NH3/Ir(211) with 1.6 acac nm⁻² preadsorbed, 1.82 nm² cell, acac: acetylacetonate by rev-vdW-DF2 (remark: the layer rearranges into a lower form than its reference; the search may have missed a lower arrangement of the layer) => net Bader charge on the adsorbate 0.23 e, work function change on adsorption -0.30 eV, highest harmonic wavenumber of the adsorbate 3441 cm-1
atomic H adsorbed on Si-terminated tetragonal WSi2(112) precovered with 4.8 CH3 per nm², lateral cell area: 1.24 nm² by rev-vdW-DF2 => net Bader charge on the adsorbate -0.32 e, work function change on adsorption -0.03 eV, highest harmonic wavenumber of the adsorbate 1874 cm-1
SiOC(CF3)(CHC(CF3)(O)) on Rh(100) by rev-vdW-DF2 => net Bader charge on the adsorbate -0.01 e, work function change on adsorption (one adsorbate per 1.82 nm²) 0.32 eV, highest harmonic wavenumber of the adsorbate 3090 cm-1
AlH(CH3)2 adsorbed on Al-terminated Al3Ta(110) precovered with 8.6 Cl per nm², 1.4 nm² cell by rev-vdW-DF2 (remark: the surface itself rearranges; the layer rearranges into a lower form than its reference; the layer has a lower arrangement that the search missed; may include a further rebuilding of the surface) => net Bader charge on the adsorbate -0.17 e, work function change on adsorption -0.27 eV, highest harmonic wavenumber of the adsorbate 3061 cm-1
SiH3SiH2SiH2 on Si-terminated NbSi2(10-12) with 7.8 preadsorbed CH3 per nm², lateral cell area: 1.53 nm² by rev-vdW-DF2 (remark: the surface itself rearranges; an adsorbed state may be short-lived; may include a further rebuilding of the surface) => net Bader charge on the adsorbate -0.44 e, work function change on adsorption 0.40 eV, highest harmonic wavenumber of the adsorbate 2151 cm-1
Al(hfac)(CH3) adsorbed on Al/Cu-terminated θ-CuAl2(101), hfac: hexafluoroacetylacetonate by rev-vdW-DF2 => net Bader charge on the adsorbate -1.14 e, work function change on adsorption (one adsorbate per 1.88 nm²) 0.17 eV, highest harmonic wavenumber of the adsorbate 3101 cm-1
Ru(CO)5 adsorbed on Ru(0001) with a precoverage of 7.5 NH nm⁻², lateral cell area: 1.59 nm² by rev-vdW-DF2 (remark: a ligand is bound by another atom than usual; an adsorbed state may be short-lived; it may split as it lands; the layer has a lower arrangement that the search missed) => net Bader charge on the adsorbate -1.47 e, work function change on adsorption 1.04 eV, highest harmonic wavenumber of the adsorbate 1994 cm-1
CH3C(C)CH2 adsorbed on the Al/Ru termination of RuAl(110) by rev-vdW-DF2 => net Bader charge on the adsorbate -0.74 e, work function change on adsorption (one adsorbate per 1.01 nm²) -0.52 eV, highest harmonic wavenumber of the adsorbate 3073 cm-1
CO adsorbed on Si-terminated TaSi2(10-12) precovered with 15.7 Si per nm², 1.53 nm² cell by rev-vdW-DF2 (remark: an adsorbed state may be short-lived; the layer has a lower arrangement that the search missed; the layer is metastable) => net Bader charge on the adsorbate -1.09 e, work function change on adsorption 0.30 eV, highest harmonic wavenumber of the adsorbate 1678 cm-1
adsorbed MoOCl3 on Mo(110) with preadsorbed Cl at 8.0 atoms/nm², lateral cell area: 1.12 nm² by rev-vdW-DF2 (remark: the layer rearranges into a higher form than its reference, and a lower one may exist) => net Bader charge on the adsorbate -1.36 e, work function change on adsorption 0.76 eV, highest harmonic wavenumber of the adsorbate 599 cm-1
SiHI2 adsorbed on Si-terminated PtSi(011) (axes b < a < c) precovered with 6.3 I per nm², lateral cell area: 1.58 nm² by rev-vdW-DF2 => net Bader charge on the adsorbate -0.05 e, work function change on adsorption 0.06 eV, highest harmonic wavenumber of the adsorbate 2164 cm-1
Zr(CH3) adsorbed on Al-terminated D023-ZrAl3(110) by rev-vdW-DF2 => net Bader charge on the adsorbate 0.64 e, work function change on adsorption (one adsorbate per 1.47 nm²) 0.16 eV, highest harmonic wavenumber of the adsorbate 2981 cm-1
MoCl5 adsorbed on Ge(100)-(2×1), with one OH and one H on each dimer, and every OH on the same side of the row, coverage 0.78 per nm², intact by r2SCAN+rVV10 (remark: a bond of the surface opens) => net Bader charge on the adsorbate -0.52 e, vacuum level shift on adsorption 1.16 eV, magnitude of the adsorbate's Hirshfeld spin moment 1.03 μB
adsorbed H atom on the Si-terminated (110) surface of Mo3Si carrying 8.9 preadsorbed Si per nm², lateral cell area: 1.35 nm² by rev-vdW-DF2 => net Bader charge on the adsorbate -0.60 e, work function change on adsorption -0.10 eV, highest harmonic wavenumber of the adsorbate 2068 cm-1
TiCp2(NH) adsorbed on N/Ti-terminated TiN(100) by rev-vdW-DF2 => net Bader charge on the adsorbate -0.58 e, work function change on adsorption (one adsorbate per 1.34 nm²) 0.02 eV, highest harmonic wavenumber of the adsorbate 3408 cm-1
RuCp2 adsorbed on bare C54-TiSi2(001), molecular adsorption, coverage 0.64 nm⁻² by r2SCAN+rVV10 (remark: partly dissociated, with a bond stretched by over 18%; the thin slab distorts; the surface is metastable, as it has a lower form; a bond of the surface opens) => net Bader charge on the adsorbate -2.27 e, work function change on adsorption -0.09 eV